HISS predicts that a hydrogen–fluorine defect pair (Hᵢ–F_{O}) in α-Al₂O₃ [R-3c] (net spin 1 μB at charge +1 and 0 μB at charge 0) (remark: one charge is never the lowest (negative U); one vibration describes it poorly; such values missed their lab check) has a HR factor, q = +1, starting at the q = 0 geometry of 69, a ħΩ (charge +1, +1/0 configuration coordinate) of 44 meV, a HR factor, q = 0, starting at the q = +1 geometry of 51, a ħΩ (charge 0, +1/0 configuration coordinate) of 53 meV, an emission FWHM at 0 K for electron capture in charge state +1 of 0.66 eV and an emission linewidth at 0 K for hole capture by the 0 charge state of 0.79 eV. HISS gives a hydrogen–nitrogen defect pair (Hᵢ–N_{O}) in c-In₂O₃ (net spin 0 μB at charge +2 and 1 μB at charge +1, in a metastable form at charge +2) (remark: one charge is never the lowest (negative U); a lower electronic state was found; one vibration describes it poorly; such values missed their lab check) a HR factor, q = +2, starting at the q = +1 geometry of 37, a ħΩ (charge +2, +2/+1 configuration coordinate) of 64 meV and a ħΩ (charge +1, +2/+1 configuration coordinate) of 39 meV. HSE06 hybrid DFT predicts that a hydrogen–vacancy defect pair (Hᵢ–v_{Hf}) in monoclinic HfO₂ (net spin 1 μB at charge -2 and 0 μB at charge -3) (remark: one charge is never the lowest (negative U); one vibration describes it poorly; such values missed their lab check) has a HR factor, q = -2, starting at the q = -3 geometry of 31, a ħΩ (charge -2, -2/-3 configuration coordinate) of 33 meV, a HR factor, q = -3, starting at the q = -2 geometry of 44, a ħΩ (charge -3, -2/-3 configuration coordinate) of 35 meV and an emission FWHM at 0 K for electron capture in charge state -2 of 0.57 eV.